Cd3S2Se [P3m1, #156]
functional: PBE
E_f: -0.64 eV per atom